With r2SCAN, we obtain for an O atom (bonded to 1 In, 1 Ga and 2 Zn; to 1 In and 2 Zn without the defect; 3.51 Å from the defect) at an O vacancy holding two H (charge +2; as one H on metal and a hydroxyl; the missing O was bonded to 1 Ga and 3 Zn; nearest metals Zn at 1.9 Å, Zn at 2.0 Å, Zn at 2.3 Å, Ga at 3.1 Å and Zn at 3.4 Å) in amorphous mixed oxide of indium, gallium and zinc in the atomic proportions 2:1:3 (remark: not checked against measurements; a learned potential made the glass; without the cell's charged background, about 0.2 eV higher per unit of positive charge; with the core hole its sign may differ) an initial-state O 1s binding energy relative to the average for oxygen in the defect-free film of 0.28 eV and an initial-state O 1s core-level binding energy shift relative to the same atom in the defect-free structure of 0.72 eV.
With r2SCAN, we obtain for an O atom (of a hydroxyl; neighbours Zn at 2.06 Å (which has 5 O), Zn at 2.07 Å (4 O), Zn at 2.10 Å (3 O); H at 0.970 Å; 0.97 Å from the defect) at interstitial H (charge -1; as a hydroxyl; nearest metals Zn at 2.3 Å, Zn at 2.3 Å, Zn at 2.4 Å, Zn at 2.4 Å and Zn at 2.5 Å) in amorphous oxide of Ga and Zn in the atomic ratio 1:5 (remark: not checked against measurements; a learned potential made the glass; it may ionize in a larger cell; metals trap two of the electrons, and in HSE06 such forms are almost never as stable as charge +1; includes a lasting rearrangement of the glass; without the cell's charged background, about 0.2 eV higher per unit of positive charge; with the core hole its sign may differ) an initial-state O 1s binding energy relative to the average for oxygen in the defect-free film of 0.33 eV and an initial-state O 1s core-level binding energy shift relative to the same atom in the defect-free structure of 0.17 eV.
With r2SCAN, we obtain for an O atom (bonded to 2 In and 1 Ga; to 3 In and 1 Ga without the defect; 2.47 Å from the defect) at interstitial H (charge +1; as a hydroxyl; nearest metals In at 2.5 Å, In at 2.6 Å, In at 2.8 Å, Ga at 2.9 Å and In at 3.0 Å) in amorphous In-Ga oxide (In:Ga = 2:1) (remark: not checked against measurements; a learned potential made the glass; includes a lasting rearrangement of the glass; without the cell's charged background, about 0.2 eV higher per unit of positive charge; with the core hole its sign may differ) an initial-state O 1s binding energy relative to the average for oxygen in the defect-free film of 0.43 eV and an initial-state O 1s core-level binding energy shift relative to the same atom in the defect-free structure of 0.32 eV.
With r2SCAN, we obtain for an O atom (bonded to 1 Ga and 2 Zn; 2.93 Å from the defect) at an O vacancy holding one H (charge +1; as H on metal; the missing O was bonded to 2 Ga and 1 Zn; nearest metals Zn at 1.9 Å, Ga at 2.0 Å, Ga at 3.1 Å, Zn at 3.3 Å and Zn at 3.5 Å) in amorphous oxide of Ga and Zn in the atomic ratio 1:1 (remark: not checked against measurements; a learned potential made the glass; without the cell's charged background, about 0.2 eV higher per unit of positive charge; with the core hole its sign may differ) an initial-state O 1s binding energy relative to the average for oxygen in the defect-free film of -0.18 eV and an initial-state O 1s core-level binding energy shift relative to the same atom in the defect-free structure of 0.10 eV.
With r2SCAN, we obtain for an O atom (bonded to 3 Ga; 2.84 Å from the defect) at an O vacancy (charge +2; the missing O was bonded to 3 Ga; nearest metals Ga at 2.0 Å, Ga at 2.0 Å, Ga at 2.3 Å, Ga at 2.8 Å and Ga at 3.0 Å) in amorphous In-Ga oxide (In:Ga = 1:5) (remark: not checked against measurements; a learned potential made the glass; without the cell's charged background, about 0.2 eV higher per unit of positive charge; with the core hole its sign may differ) an initial-state O 1s binding energy relative to the average for oxygen in the defect-free film of 0.69 eV and an initial-state O 1s core-level binding energy shift relative to the same atom in the defect-free structure of 0.73 eV.
With r2SCAN, we obtain for an O atom (bonded to 2 Ga and 1 Zn; 3.62 Å from the defect) at an O vacancy holding one H (charge -1; as H on metal; the missing O was bonded to 2 Ga and 1 Zn; nearest metals Ga at 1.7 Å, Zn at 2.0 Å, Ga at 2.5 Å, Zn at 3.0 Å and Ga at 3.1 Å) in amorphous oxide of Ga and Zn in the atomic ratio 2:1 (remark: not checked against measurements; a learned potential made the glass; metals trap two of the electrons; without the cell's charged background, about 0.2 eV higher per unit of positive charge; with the core hole its sign may differ) an initial-state O 1s binding energy relative to the average for oxygen in the defect-free film of -0.22 eV and an initial-state O 1s core-level binding energy shift relative to the same atom in the defect-free structure of -0.73 eV.
With r2SCAN, we obtain for an O atom (bonded to 3 In; to 3 In and 1 Zn without the defect; 3.38 Å from the defect) at an O vacancy with one H 2.9 Å away (charge -1; as H on metal; the missing O was bonded to 2 In and 2 Ga; the metals nearest to the vacant site are Zn at 0.9 Å, In at 2.2 Å, In at 2.4 Å, Ga at 2.6 Å and Zn at 3.4 Å) in amorphous mixed oxide of indium, gallium and zinc in the atomic proportions 2:3:1 (remark: not checked against measurements; a learned potential made the glass; metals trap two of the electrons, and in HSE06 such forms are almost never as stable as charge +1; without the cell's charged background, about 0.2 eV higher per unit of positive charge; with the core hole its sign may differ) an initial-state O 1s binding energy relative to the average for oxygen in the defect-free film of -0.19 eV and an initial-state O 1s core-level binding energy shift relative to the same atom in the defect-free structure of -0.68 eV.
Calculations on an O atom (bonded to 1 In, 1 Ga and 1 Zn; 3.51 Å from the defect) at an O vacancy (charge +2; the missing O was bonded to 2 Ga and 1 Zn; nearest metals Ga at 2.0 Å, Ga at 2.3 Å, Ga at 2.6 Å, Zn at 2.7 Å and In at 3.4 Å) in amorphous mixed oxide of indium, gallium and zinc in the atomic proportions 1:4:1 with r2SCAN (remark: not checked against measurements; a learned potential made the glass; includes a lasting rearrangement of the glass; without the cell's charged background, about 0.2 eV higher per unit of positive charge; with the core hole its sign may differ) yield an initial-state O 1s binding energy relative to the average for oxygen in the defect-free film of -0.30 eV and an initial-state O 1s core-level binding energy shift relative to the same atom in the defect-free structure of 0.12 eV.
Calculations on an O atom (bonded to 3 In; to 4 In without the defect; 3.32 Å from the defect) at an O vacancy holding two H (charge 0; as two H on metals; the missing O was bonded to 1 In, 2 Ga and 1 Zn; nearest metals Ga at 1.7 Å, Zn at 1.8 Å, In at 2.2 Å, Ga at 3.1 Å and In at 3.7 Å) in amorphous mixed oxide of indium, gallium and zinc in the atomic proportions 2:1:1 with r2SCAN (remark: not checked against measurements; a learned potential made the glass; with the core hole its sign may differ) yield an initial-state O 1s binding energy relative to the average for oxygen in the defect-free film of -0.04 eV and an initial-state O 1s core-level binding energy shift relative to the same atom in the defect-free structure of -0.30 eV.
With r2SCAN, we obtain for an O atom (neighbours Ga at 1.84 Å (which has 4 O), Zn at 2.01 Å (4 O), Zn at 2.07 Å (4 O), In at 2.21 Å (6 O)) in amorphous mixed oxide of indium, gallium and zinc in the atomic proportions 2:1:2 (defect-free, melt-quenched sample 6) (remark: not checked against measurements; a learned potential made the glass) an initial-state O 1s binding energy relative to the average for oxygen in the defect-free film of 0.38 eV.
Calculations on an O atom (neighbours Zn at 1.97 Å (which has 4 O), In at 2.15 Å (5 O), In at 2.18 Å (3 O), Zn at 2.27 Å (5 O); 3.51 Å from the defect) at an O vacancy holding one H (charge -1; as H on metal; the missing O was bonded to 1 In, 1 Ga and 1 Zn; nearest metals Ga at 1.6 Å, In at 1.9 Å, Zn at 1.9 Å, Ga at 3.2 Å and In at 3.5 Å) in amorphous InGaZnO₄ cooled from the melt at 3 K/ps with r2SCAN (remark: not checked against measurements; a learned potential made the glass; metals trap two of the electrons, and in HSE06 such forms are almost never as stable as charge +1; includes a lasting rearrangement of the glass; without the cell's charged background, about 0.2 eV higher per unit of positive charge; with the core hole its sign may differ) yield an initial-state O 1s binding energy relative to the average for oxygen in the defect-free film of -0.20 eV and an initial-state O 1s core-level binding energy shift relative to the same atom in the defect-free structure of -0.47 eV.
Calculations on an O atom (neighbours Zn at 1.98 Å (which has 4 O), In at 2.11 Å (5 O), In at 2.22 Å (6 O), In at 2.26 Å (4 O); 2.67 Å from the defect) at an O vacancy holding one H (charge +1; as H on metal; the missing O was bonded to 4 In; nearest metals In at 2.0 Å, In at 2.4 Å, In at 2.4 Å, In at 2.9 Å and In at 3.4 Å) in amorphous oxide of In and Zn in the atomic ratio 5:1 with r2SCAN (remark: not checked against measurements; a learned potential made the glass; without the cell's charged background, about 0.2 eV higher per unit of positive charge; with the core hole its sign may differ) yield an initial-state O 1s binding energy relative to the average for oxygen in the defect-free film of 0.70 eV and an initial-state O 1s core-level binding energy shift relative to the same atom in the defect-free structure of 0.45 eV.
With r2SCAN, we obtain for an O atom (bonded to 1 In and 2 Ga; 3.11 Å from the defect) at an O vacancy holding one H (charge +1; as H on metal; the missing O was bonded to 3 Ga; nearest metals Ga at 1.6 Å, Ga at 2.8 Å, Ga at 2.9 Å, In at 3.1 Å and Ga at 3.5 Å) in amorphous In-Ga oxide (In:Ga = 1:2) (remark: not checked against measurements; a learned potential made the glass; without the cell's charged background, about 0.2 eV higher per unit of positive charge; with the core hole its sign may differ) an initial-state O 1s binding energy relative to the average for oxygen in the defect-free film of 0.62 eV and an initial-state O 1s core-level binding energy shift relative to the same atom in the defect-free structure of 0.02 eV.
With r2SCAN, we obtain for an O atom (bonded to 1 In and 3 Zn; 2.70 Å from the defect) at an O vacancy with two H 4.3 Å away (charge 0; as two H on metals; the missing O was bonded to 4 In; the metals nearest to the vacant site are In at 2.2 Å, In at 2.7 Å, In at 2.7 Å, In at 2.9 Å and Zn at 3.0 Å) in amorphous In-Zn oxide (In:Zn = 1:2) (remark: not checked against measurements; a learned potential made the glass; includes a lasting rearrangement of the glass; with the core hole its sign may differ) an initial-state O 1s binding energy relative to the average for oxygen in the defect-free film of -0.15 eV and an initial-state O 1s core-level binding energy shift relative to the same atom in the defect-free structure of -0.42 eV.
With r2SCAN, we obtain for an O atom (bonded to 3 In and 1 Zn; 2.88 Å from the defect) at an O vacancy holding one H (charge +1; as H on metal; the missing O was bonded to 2 In and 2 Zn; nearest metals Zn at 2.2 Å, Zn at 2.3 Å, In at 2.3 Å, In at 2.6 Å and In at 3.0 Å) in amorphous oxide of In and Zn in the atomic ratio 2:1 (remark: not checked against measurements; a learned potential made the glass; without the cell's charged background, about 0.2 eV higher per unit of positive charge; with the core hole its sign may differ) an initial-state O 1s binding energy relative to the average for oxygen in the defect-free film of 0.26 eV and an initial-state O 1s core-level binding energy shift relative to the same atom in the defect-free structure of 0.20 eV.
Calculations on an O atom (bonded to 1 In, 1 Ga and 2 Zn; 3.33 Å from the defect) at interstitial H (charge +1; as a hydroxyl; nearest metals In at 2.4 Å, In at 2.4 Å, Ga at 2.4 Å, Zn at 2.6 Å and Zn at 3.2 Å) in amorphous mixed oxide of indium, gallium and zinc in the atomic proportions 3:1:2 with r2SCAN (remark: not checked against measurements; a learned potential made the glass; without the cell's charged background, about 0.2 eV higher per unit of positive charge; with the core hole its sign may differ) yield an initial-state O 1s binding energy relative to the average for oxygen in the defect-free film of 0.84 eV and an initial-state O 1s core-level binding energy shift relative to the same atom in the defect-free structure of 0.09 eV.